{"compound": "ordered Ba0.5Sr0.5PtAs", "space_group": "P-3m1", "method": "r²SCAN", "cell volume per atom [Å^3/atom]": 24.9}
{"compound": "Zr3S5Se", "space_group": "R3", "method": "BEEF-vdW", "formation energy [eV/atom]": -1.58}
{"compound": "Hf4C2SbTe", "space_group": "P-6m2", "method": "rev-vdW-DF2", "formation energy [eV/atom]": -0.89}
{"compound": "Ba4Zr3PbO12", "space_group": "Im-3m", "system": "-1.6% uniaxial strain along [111]", "method": "r²SCAN+rVV10", "cell volume per atom [Å^3/atom]": 14.8}
{"compound": "CsAgCdTe2", "space_group": "I-4m2", "method": "PET-OMat-S+D3(BJ) (machine-learned potential)", "cell volume per atom [Å^3/atom]": 32.9}
{"compound": "HfZrTiTeSe5", "space_group": "P1", "method": "r²SCAN+D3(BJ)", "remark": "doubtful: the gap is so narrow that the bands may be crossed or inverted", "calculated Eg [eV]": 0.12}
{"compound": "TiWGe2Si2", "space_group": "F222", "method": "PET-MAD-S 1.6 (machine-learned potential)", "cell volume per atom [Å^3/atom]": 14.5}
{"compound": "KSiO2H", "space_group": "Cmcm", "method": "PBEsol", "formation energy [eV/atom]": -1.46}